First-principles data

1. AlScZr in P4/nmm, no. 129: mBEEF volume 20.9 Å³ per atom
2. Al$_4$As$_4$InP in R3m, no. 160, (0001) biaxial strain, ε$_∥$ = +3%, ε$_⊥$ = 0: r2SCAN energy relative to the unstrained cell 22.47 meV/atom, mean in-plane stress, positive in tension 4.817 GPa
3. Pb$_4$SSe$_2$Te in Pm, no. 6: PBEsol formation energy -0.37 eV per atom
4. Mg4RhAg in P4/mmm, at 4.5 GPa: PET-OMAD-S (machine-learned potential) (remark: without LO-TO splitting) highest zone-center phonon 360 cm⁻¹